Computed values

Compound  System  Method  Remark  Bulk energy change from the unstrained monoclinic (P21/c) phase to the parent crystal at the slab's strain [meV per cation]
a free-standing (001) film of 6 cation layers cut from tetragonal (P42/nmc) Hf0.5Zr0.5O2  indexed on a 3.6 × 3.6 × 5.2 Å cell, Hf and Zr in alternate planes, at +1.5% biaxial strain, bare  one-shot HSE06 on r2SCAN+rVV10 orbitals and geometries  not checked against measurements  157.1